PBEsol predicts that Be₂Zn₃S₅ (space group R3m) (at 10 GPa) has a harmonic average of the effective mass of holes over crystal directions of 0.496 m₀.

LDA gives Ca₃Nb₂O₈ (space group R3̄m) (remark: doubtful) a harmonic average of the effective mass of holes over crystal directions of 1.862 m₀.

AK13 gives ScGaInBN₄ (space group Pm) (remark: doubtful) a harmonic average of the effective mass of holes over crystal directions of 0.840 m₀.

r2SCAN predicts that MgCu₂TiTe₄ (space group I4̄2m) (remark: doubtful) has a harmonic average of the effective mass of holes over crystal directions of 2.332 m₀.

OFR2 predicts that Cu2HgSiS4 (space group I-42m) has a harmonic average of the effective mass of holes over crystal directions of 0.371 m₀.

HSE06+D3(BJ) predicts that C₂H₆Zn (space group P2₁/c) (remark: doubtful) has a harmonic average of the effective mass of holes over crystal directions of 1.932 m₀.

LDA gives C8H6I4 (space group P-1) a harmonic average of the effective mass of holes over crystal directions of 1.194 m₀.

rVV10 gives C₁₄H₈Fe₂N₆O₄S₄ (space group P1̄) (at 8 GPa) a harmonic average of the effective mass of holes over crystal directions of 1.882 m₀ and a largest atomic spin magnetic moment of 0.949 Bohr magnetons.

GLLB-SC predicts that AlGaP₂Te₄Se₄ (space group P1) (remark: doubtful) has a harmonic average of the effective mass of holes over crystal directions of 0.550 m₀.

PBEsol gives Cu₃AgZn₂Si₂Se₈ (space group C2) a harmonic average of the effective mass of holes over crystal directions of 0.165 m₀.

LDA gives C3H12TlN (space group R3m) (at 3 GPa) (remark: doubtful) a harmonic average of the effective mass of holes over crystal directions of 1.017 m₀.

r2SCAN gives LaYSn₂Sb₂O₁₂ (space group P31m) (+2.25% biaxial strain parallel to (0001)) (remark: doubtful) a harmonic average of the effective mass of holes over crystal directions of 3.361 m₀ and an energy relative to the unstrained structure of 12.05 meV/atom.

r²SCAN+D3(BJ) gives CO₂ (space group P4₂/mnm) (remark: doubtful) a harmonic average of the effective mass of holes over crystal directions of 3.412 m₀.

TASK predicts that Mg₃CrO₆ (space group R3) has a harmonic average of the effective mass of holes over crystal directions of 1.790 m₀.

PBEsol predicts that Ga₂SSe₂ (space group C2/m) (lattice fixed to that of Sc₂SSe₂) (remark: doubtful) has a harmonic average of the effective mass of holes over crystal directions of 0.555 m₀.

r2SCAN predicts that AuScSe₂ (space group P3m1) (lattice fixed to that of AgScSe₂) has a harmonic average of the effective mass of holes over crystal directions of 0.314 m₀.

TPSS predicts that cinnabar (HgS) (space group P3₂21) (at 2 GPa) has a harmonic average of the effective mass of holes over crystal directions of 1.072 m₀.

rVV10 predicts that PbBi₂S₄ (space group R3̄m) has a harmonic average of the effective mass of holes over crystal directions of 0.721 m₀.

TASK gives PtHgF₆ (space group R3̄) (remark: doubtful) a harmonic average of the effective mass of holes over crystal directions of 3.082 m₀.

r2SCAN gives KNaSr₂Cl₆ (space group R3) (remark: doubtful) a harmonic average of the effective mass of holes over crystal directions of 1.758 m₀.

MS-PBEl gives Tl₃SbF₆ (space group R3) a harmonic average of the effective mass of holes over crystal directions of 1.744 m₀.

BLYP predicts that 15R-SiC (space group R3m) has a harmonic average of the effective mass of holes over crystal directions of 0.635 m₀. In the lab, SiC (phase not stated) shows a hole mass of 1 m_e.

PBEsol gives Cd₄Mg₃ZnS₂Te₆ (space group Cm) (shear strain of +4.5% between the [010] and [100] directions) a harmonic average of the effective mass of holes over crystal directions of 0.295 m₀, an energy relative to the unstrained structure of 2.293 meV/atom and a shearing stress (τ) of 0.538 GPa.

PBEsol predicts that Cu2AlGaO4 (space group R-3m) (remark: doubtful: two programs disagree under PBEsol) has a harmonic average of the effective mass of holes over crystal directions of 1.651 m₀.